Simulation summary

Formula, Space group, Case, Method, Remark, Result
H adatom on Ir(111) precovered with 5.0 CH3C per nm², -, 1.61 nm² surface supercell, r²SCAN+rVV10//rev-vdW-DF2, the same calculation in rev-vdW-DF2 missed its lab check on clean surfaces; the clean surface's cell may differ in width, shift in adsorption energy vs. the clean surface (positive if weaker) 0.06 eV
amorphous indium gallium zinc oxide with an atomic ratio of In:Ga:Zn = 1:4:1, -, "O atom (bonded to 3 Ga; 2.69 Å from the defect) at an O vacancy holding one H (charge -1; as H on metal; the missing O was bonded to 1 In and 2 Ga; nearest metals In at 1.7 Å, Ga at 1.9 Å, Ga at 1.9 Å, Ga at 3.2 Å and Ga at 3.6 Å)", LAK on r²SCAN geometries, "such values missed their lab check; a learned potential made the glass; metals trap two of the electrons, and in HSE06 such forms are almost never as stable as charge +1", ¹⁷O quadrupolar coupling constant C_Q 5.42 MHz
N diffusion into the Co/Si-terminated CoSi(100) surface, -, "nitrogen at 1.3 atoms per nm², moving from its lowest energy minimum at depths up to 2.15 Å to its lowest at depths of 2.15 to 4.3 Å", rev-vdW-DF2 + harmonic transition-state theory, not checked against measurements; a lower route may have been missed, log10 k (k in s⁻¹) at 200 °C -4.7; log10 k (k in s⁻¹) at 300 °C -1.6; log10 k (k in s⁻¹) at 400 °C 0.6
"hydroxylated monoclinic ZrO2(-111), with 4.5 bridging OH per nm²", -, "band of the Hf-Cl stretch of Cl bonded to Hf (one mode per cell) at the reacting site after the step O-HfCl3* + H2O → O-HfCl2(OH)* + HCl (earlier: HfCl4 binds at O-H and loses Cl as HCl), 1.3 nm² cell", PBEsol, "not checked against measurements; the product may have lower forms; less sure, as it couples to atoms that were held", out-of-plane IR intensity per cell 8.0 km/mol
F dopant at the O site of amorphous Ga-Zn-O with cation ratio Ga:Zn = 1:1, -, "3-fold O site, pre-defect distances 1.86/1.87 Å to Ga and 1.93 Å to Zn", HSE06 (relaxed in HSE06), a learned potential made the glass; not checked against measurements; one site in one model, "Fermi level, counted upwards from the conduction band minimum, at which the ion takes two electrons and parts into a neutral O vacancy and a distant ion (charge +1) -0.27 eV"
dissociation of adsorbed CO2 into adsorbed CO and O on the Si/Ti-terminated Ti5Si3(0001) surface, -, -, RPBE//rev-vdW-DF2, the program warned about an electronic state; the saddle is mainly another motion than the bond's breaking, Ea from the adsorbed reactant 0.79 eV; transition-state energy relative to the gas-phase reactant -0.67 eV
reaction Ti(HN(CH3)2)CpN* → TiCpN* + HN(CH3)2* on N/Ti-terminated TiN(100), -, -, harmonic transition-state theory on optB88-vdW//rev-vdW-DF2, the same calculation in rev-vdW-DF2 missed its lab check on barriers, log10 of the rate constant of the forward reaction in s⁻¹ at 200 °C 1.8; log10 of the rate constant of the forward reaction in s⁻¹ at 300 °C 3.7; log10 of the rate constant of the forward reaction in s⁻¹ at 400 °C 5.1
gaseous ZrCl3(StBu), -, name: (tert-butanethiolato)trichlorozirconium, G0W0@ωB97X-D3(BJ)//ωB97X-D3(BJ), not checked against measurements, "binding energy of the occupied level numbered 1 from the HOMO, degenerate sets counted once 9.6 eV; binding energy of the occupied level numbered 2 from the HOMO, degenerate sets counted once 10.4 eV; binding energy of the occupied level numbered 3 from the HOMO, degenerate sets counted once 11.7 eV; binding energy of the occupied level numbered 4 from the HOMO, degenerate sets counted once 11.8 eV; binding energy of the occupied level numbered 5 from the HOMO, degenerate sets counted once 12.0 eV; binding energy of the occupied level numbered 6 from the HOMO, degenerate sets counted once 12.3 eV"
VOCl3 + SiH2I2 → VOCl2I + SiH2ClI (gas-phase ligand exchange), -, -, transition-state theory with Eckart tunneling on ωB97M-V//ωB97X-D3(BJ), not checked against measurements, decadic logarithm of the reaction rate constant in cm³ per molecule per second at 100 °C in the high-pressure limit -29.5; decadic logarithm of the reaction rate constant in cm³ per molecule per second at 200 °C in the high-pressure limit -26.5; decadic logarithm of the reaction rate constant in cm³ per molecule per second at 300 °C in the high-pressure limit -24.6; decadic logarithm of the reaction rate constant in cm³ per molecule per second at 400 °C in the high-pressure limit -23.2
"Ge(100)-(2×1), with one OH and one H on each dimer, and every OH on the same side of the row", -, "etch step (*Ge)2(*GeH)Ge(OH) + HF(g) + H2O(g) → (*Ge)2GeF(OH) + *GeH2 + H2O(g) (HF breaking the Ge-Ge dimer bond, with H2O as the proton's relay), at the Ge that starts bonded to O at 1.80, Ge at 2.44, Ge at 2.45 and Ge at 2.51 Å, whose 2.51 Å bond breaks, 1.28 nm² cell", RPBE//r²SCAN+rVV10, not checked against measurements, energy of co-adsorption of both molecules prior to reaction (exothermic negative) -0.78 eV; E(separated products) − E(separated reactants) -0.09 eV; ΔE_rxn from isolated reactants to adsorbed products (before desorption) -0.30 eV; desorption energy E_des of the volatile product 0.21 eV
amorphous indium gallium zinc oxide with an atomic ratio of In:Ga:Zn = 4:1:1, -, "In atom (bonded to 6 O; 2.65 Å from the defect) at interstitial H (charge -1; as a hydroxyl; nearest metals Zn at 2.4 Å, In at 2.7 Å, In at 3.1 Å, Ga at 3.1 Å and Ga at 3.2 Å)", HSE06 on r²SCAN geometries, "such values missed their lab check, which had only other elements; a learned potential made the glass; it may ionize in a larger cell; metals trap two of the electrons, and in HSE06 such forms are almost never as stable as charge +1; includes a lasting rearrangement of the glass", ¹¹⁵In NMR quadrupolar coupling parameter C_Q 150 MHz
gas-phase reaction MgCp(OSiMe3) → MgCp + OSiMe3, -, -, PBE0-D3(BJ), not checked against measurements, reaction entropy at 298 K and 1 bar 155 J/(mol K)
an Al vacancy near the interface of pseudomorphic Al0.25Ga0.75N on GaN(0001), -, "6.1 Å into the Al0.25Ga0.75N from interface 2, the N face, (000-1), of GaN against Al0.25Ga0.75N, at a site bonded to 4 N, Fermi level at the VBM of GaN, against fcc Al", HISS, one site in one model; the defect moves or rebonds away from this site; a hybrid's energy for a metal is a doubtful reference; not checked against measurements, formation energy for a defect charge of +4 6.48 eV; formation energy for a defect charge of +3 6.87 eV; formation energy for a defect charge of +2 8.36 eV
"an extra Mo atom in amorphous SiO2 of ordinary density, built by bond switching", -, "charge +2, Fermi level at mid-gap, mean over cells' lowest sites", DD-PBE0 on r²SCAN geometries, not checked against measurements; the glass is a bond-switching model, solution energy (atomic Mo reference) -1.70 eV
Pt monomer at an A step (square microfacet) on Pd(111), -, -, transition-state theory on r²SCAN+rVV10 with PBEsol's prefactor, "this method missed its lab check on barriers; the adatom is metastable, as it's lower once it enters or rearranges the surface; the slab's magnetism may be an artefact", jump rate per path over the step edge to the lower terrace at 25 °C 0.70 s⁻¹; jump rate per path over the step edge to the lower terrace at 100 °C 220 s⁻¹; jump rate per path over the step edge to the lower terrace at 250 °C 150000 s⁻¹; jump rate per path over the step edge to the lower terrace at 400 °C 5.6e+06 s⁻¹
2×1-reconstructed clean Ge(001), -, "reaction P (second layer) + Ge (top layer) → P (top layer) + Ge (second layer) (direct exchange between the top two layers; the two bonded atoms swap places directly, with no adatom or vacancy to help), surface cell area 2.56 nm²", r²SCAN+rVV10, not checked against measurements; the reference surface relaxed to a lower form, "reaction energy -0.19 eV; E_rxn to the product, at the best site located -0.24 eV"
sinoite (disilicon dinitride oxide), -, "O_N–B_Si, charge 0, C1 symmetry, atom: the defect's B, with 1 O and 2 N as neighbours", r2SCAN, -, largest principal self-force constant with all other atoms frozen 42.4 eV/Å²; intermediate principal value of the onsite force-constant tensor Φii (all other atoms clamped) 34.5 eV/Å²; minimum principal value of the onsite force-constant tensor Φii (all other atoms clamped) 14.6 eV/Å²
ordered Ga0.5Al0.5Sb, P-4m2, "B_Sb center, alloy with an ordered atomic arrangement", DD-RSH-CAM, a further charge may be stable, highest stable defect charge state 0.00 e; lowest stable charge state -2 e
α-cristobalite SiO2(101) with 4.9 single silanols per nm², -, "gain peak (mostly the bend of OH bonded to Al and Si) in the infrared difference spectrum (after less before, reacting groups only, field normal to the surface, 20 cm-1 line width) of the step Al-O-H* + Hf(NMe2)4 → Al-O-Hf(NMe2)3* + HNMe2 (earlier: AlMe3 monomer binds at O-H and loses Me as CH4, then H2O replaces the grafted group's Me with OH, releasing CH4 (twice)), 1.6 nm² cell", r²SCAN+rVV10, such values missed their lab check in r2SCAN+rVV10; the product may have lower forms, wave number (harmonic) 1225 1/cm
an O vacancy with added N near the interface of amorphous Al2O3 on β-Ga2O3(-201), -, 1.1 Å into the amorphous Al2O3 from interface 1, HSE06, one site in one model, "net spin magnetic moment in charge state +1 0.00 Bohr magnetons; minimum bond length at the N atom (N–O bond), charge state +1 1.543 Å; Q(N) from IAO analysis, charge state +1 -0.67 e"
IrCl(CO)3 on Al/Ir-terminated IrAl(110) with 7.8 preadsorbed H atoms/nm², -, 1.02 nm² surface supercell, rev-vdW-DF2, a bond is so stretched that an adsorbate may be little more than its pieces; an adsorbed state may be short-lived, net charge of the adsorbed species by Bader analysis -1.29 e; change in work function due to adsorption 0.57 eV; highest adsorbate normal-mode frequency (harmonic approximation) 2014 1/cm
"Si(110), with one H on each top Si atom", -, "etch step (*Si)(*SiH)2Si• + XeF2(g) → (*Si)(*SiH)2SiF + XeF(g) (the dangling bond taking F from XeF2), 1.25 nm² cell", r²SCAN+rVV10, -, outward dipole moment of the cell at the TS relative to the unreacted surface -0.17 e Å; Hirshfeld charge of the reacting Si in the TS 0.04 e; Hirshfeld charge of the reacting Xe in the TS 0.53 e; Hirshfeld charge of the reacting F in the TS -0.26 e
oxygen-vacancy–hydrogen complex near the interface of an amorphous SiO2 film on amorphous InGaZnO4, -, "in the amorphous InGaZnO4, 3.1 Å away from interface 2", HSE06, one site in one model; not checked against measurements, "energy released on binding a free H atom, with the defect in charge state +1 both before and after 3.08 eV; dissociation energy for release of a free H atom, EF = E_CBM of a-InGaZnO4 2.72 eV"
the aqueous cleavage of the Si-H bond of Si(CH3)3-H (a cluster model of hydrogen-rich SiC or SiCO) by HF2⁻, -, "3 further explicit waters, etchant at 1 mol/L, direct path with no adduct", r²SCAN-D4/SMD//B3LYP-D4, this method missed its lab check; the change with temperature is unreliable, decadic logarithm of the Eyring–Polanyi rate per bond in s⁻¹ at 80 °C with etchant at 1 mol dm⁻³ -1.4
beta-gallium oxide, -, "v_Ga–Zr_Ga, Ga sites: CN = 4 to O, d_avg = 1.84 Å, and CN = 4 to O, d_avg = 1.84 Å, M = 1 μB (q = +1), 2 μB (q = 0), metastable at q = +1", DD-r²SCAN + one-dimensional multiphonon theory with HSE06 coupling, "it has rearranged away from the named sites; one charge is never the lowest (negative U); may be a broken-symmetry spin state; the host also self-traps holes; its two charges lie on unlike sites; from an extrapolated curve; near or past the s-wave limit, so it only shows fast capture; such values missed their lab check badly, and real capture can be far faster", "direct nonradiative multiphonon hole capture cross section at T = 300 K, initial charge state 0 2e-14 cm²"
cubic scandium oxide, Ia-3, "H_i–Zr_Sc, charge 0, on the Sc site with 6 O at 2.08 to 2.16 Å, atom: Sc with 6 O at 2.07 to 2.22 Å and 1 H at 2.11 Å, 2.1 Å from the defect", HSE06 ΔSCF on r²SCAN geometries, "such values missed their lab check, which had only other elements", Sc 2p BE shift referenced to the same crystallographic site in the pristine host -0.09 eV; Sc 2p XPS chemical shift vs. the mean of all scandium sites in the defect-free crystal -0.12 eV
Ni2Si (dinickel silicide), Pnma, "v_Ni–O_i, vacancy at the Ni 4c site, NN shell Si at 2.32 Å", r2SCAN, not checked against measurements, "formation energy relative to the most stable O site in the extreme Ni-rich limit, where a native defect has zero formation energy 0.40 eV; formation energy relative to the most stable O site in the extreme Si-rich limit, where a native defect has zero formation energy 0.00 eV; formation energy relative to the most stable O site, at the midpoint of the chemical potential range 0.00 eV"
zinc blende Al0.75Sc0.25N with C on 4.17% of the anion sites and O on 4.17% of the anion sites, -, "0 GPa, Al36Sc12C2N44O2 quasirandom supercell, single configuration", r²SCAN+rVV10, -, average effective coordination number of Al 4.0; mean bond length of aluminum atoms 1.911 Å; average effective coordination number of Sc 4.0; mean bond length of scandium atoms 2.065 Å; average effective coordination number of N 3.9; mean bond length of nitrogen atoms 1.935 Å
amorphous indium gallium zinc oxide with an atomic ratio of In:Ga:Zn = 2:1:3, -, "Ga atom (bonded to 4 O; 2.07 Å from the defect) at an O vacancy (charge +2; the missing O was bonded to 2 Ga and 2 Zn; nearest metals Ga at 2.1 Å, Zn at 2.2 Å, Zn at 2.4 Å, Ga at 2.4 Å and Zn at 3.2 Å)", r2SCAN, "not checked against measurements; a learned potential made the glass; without the cell's charged background, about 0.2 eV higher per unit of positive charge; with the core hole its sign may differ", "ΔEB(Ga 1s, initial state) with respect to the pristine-film Ga average 0.44 eV; ΔEB(Ga 1s, initial state) with respect to the same site in the defect-free cell 0.57 eV"
CaSi2, R-3m, "interstitial O next to a vacancy of Si, vacancy on the 6c Si site whose nearest neighbor is Si at 2.38 Å", r²SCAN + defect scattering theory, not checked against measurements, orientationally averaged specific residual resistivity (dilute limit) 98.8 μΩ cm per at.%; dilute-limit defect resistivity per at.% for current along a 82.4 μΩ cm per at.%; dilute-limit defect resistivity per at.% for current along c 132 μΩ cm per at.%
amorphous Y2Si2O7, -, "reaction Y-O + NH3 → Y-NH2 + H-O of one molecule with one Y-O bond, at one 2.37 Å bond picked as typical, with the attacked Y bonded to 7 O, and the leaving O to 1 Si and 2 Y at angles of 87° and 129° to the bond", PBE0-D3(BJ) on r²SCAN+rVV10 geometries, a learned potential made the glass; the attacked bond doesn't fully break, theoretical transition-state band gap at Γ 6.76 eV; theoretical zone-centre energy gap of the cell at the product geometry 6.78 eV
the aqueous cleavage of the Sc-O bond of Sc(OH)2(H2O)-OSc(OH)2(H2O) (a cluster model of Sc2O3) by HF, -, "3 further explicit waters, etchant at 1 mol/L, a path on which the metal first binds the new group", LC-ωPBE-D3(BJ)/SMD//B3LYP-D4, "this method missed its lab check; the change with temperature is unreliable; the metal has fewer neighbors than in many solids, so may react far more easily than its film; the metal may hold too few waters; ωB97M-V's barriers on metals are below measured ones; forms with a further bridge, which can be much lower, were left out", decadic logarithm of the Eyring–Polanyi rate per bond in s⁻¹ at 80 °C with etchant at 1 mol dm⁻³ 6.9